gold(111) slab, 7.1 Å film / PBEsol+D3(BJ) / work function φ 5.28 eV [experimental value: work function 5.3 eV (single crystal, (111) face)]
Ta6CN2 in P-31m, #162, point defect S_N, 1 in 6 / GGA-PBE / substitutional energy 2.85 eV
orthorhombic barium orthosilicate in Pnma, #62, neutral point defect V_O (site 1 of 3), 28-atom cell, from the pure elements / r²SCAN+D4 / formation energy 6.25 eV
scandium chloride in R-3, #148, point defect Zr_Sc, 25% Zr / PBE+D2 / total spin moment per cell 1 Bohr magnetons / maximum atom-resolved spin moment 0.361 Bohr magnetons
L12 Pt3Pb in Pm-3m, #221, neutral point defect V_Pt, 32-atom cell / GGA-PBEsol / average outward relaxation of the first-neighbor shell around the defect -0.041 Å / largest atomic shift in the host crystal 0.157 Å
lead, slab cut parallel to the (0001) plane, about 15 Å thick, with Cd for the outermost Pb / PW91 / work function φ 4.12 eV
HfZrSe3Te in Pm, #6, 2D form, 1 layer / PBE+D3(BJ) / average nearest-neighbour interatomic distance 2.704 Å / geometric thickness (center to center of the outermost atoms) 3.445 Å / cell parameter a 3.780 Å / b-axis lattice constant 6.548 Å
B1 lutetium monosulfide(110) slab, 9.4 Å film / GGA-PBEsol / average nearest-neighbour interatomic distance 2.610 Å / geometric slab thickness excluding atomic radii 7.669 Å / separation of the closest pair of atoms 2.550 Å
W2MoS6 in Cm, #8, 2D form, 1 layer / HSE06@PBE / EA 3.70 eV
W3SeS5, sheet / GGA-PBEsol (remark: doubtful) / VBM depth below vacuum 5.45 eV
GeSi2N4 in Pm, #6, neutral point defect V_Ge (site 2 of 2), 28-atom cell / HSE (remark: doubtful: the step to a band edge, which was taken from another method's bands, may not hold here) / computed E_LUMO − E_HOMO 0.000 eV
alpha-hafnium nitride bromide, 2D form, 2 layers / PBE+D3(BJ) / computed band gap 2.12 eV